First-principles data

## Rh2VIn (P4/mmm)
DFT (r2SCAN) results
energy of formation: -0.46 eV per atom

## InCuSeS (R3m, No. 160)
DFT (r2SCAN) results
energy of formation: -0.52 eV per atom

## MgHf2Pt3 (Imma)
DFT (r2SCAN) results
energy of formation: -1.04 eV per atom

## Pt₃Ba₂SbO₁₂ (R-3m, No. 166)
DFT (r2SCAN) results
energy of formation: -1.34 eV per atom